DFT results

Ir2Co5Ni [C2/m], +0.8% uniaxial strain along [100] by DFT (PBEsol) → lattice constant a 8.772 Å, lattice constant b 5.111 Å, lattice constant c 4.353 Å, density 13.29 g/cm³, mean distance to the nearest neighbour 2.519 Å, shortest distance from Ir to its first shell of neighbours 2.523 Å
In2Si2O7 (indium disilicate) [C2/m], pressurized to 5 GPa by PBE0@PBE → calculated smallest direct gap 5.466 eV
Sn2Fe4Eu [Pnnm] by PBE+U → volume 19 Å³/atom
InB2N3 [C2/m] by rVV10 → density 4.400 g/cm³, mean distance to the nearest neighbour 1.565 Å, lattice constant a 13.48 Å, lattice constant b 2.691 Å, lattice constant c 8.585 Å, β of the conventional cell 120.1 °